First-principles data

Q: What does HISS give for a near-interface Si dangling bond with three Si back-bonds at SiO2/Si(001) (0.7 Å into the Si from interface 2, total charge +1, reaction: Si-H + H in a bond of the channel → bare Si + H2) (remark: one path at one site in one model; an end point may not be fully relaxed; the reactants have a lower arrangement; the same calculation in HSE06 missed its lab check)?
A: The E_IS − [E(DB⁰) + E(H2, gas) + E(h⁺ at Si VBM)] is -0.47 eV.

Q: What does HSE06 give for a near-interface Si dangling bond with three Si back-bonds at HfO2/Si(001) (0.6 Å into the Si from interface 1, the upper (001) face of Si against HfO2, total charge +1, reaction: Si-H + H in a bond of the channel → bare Si + H2) (remark: one path at one site in one model; this method missed its lab check)?
A: The E_IS − [E(DB⁰) + E(H2, gas) + E(h⁺ at Si VBM)] is -0.59 eV, the transition-state energy relative to the isolated neutral dangling bond, gas-phase H2 and a hole at the Si valence-band maximum is 1.90 eV and the energy of the reaction end point, taking the isolated charge-neutral dangling bond plus H2(g) plus a hole at the silicon VBM as zero is 0.06 eV.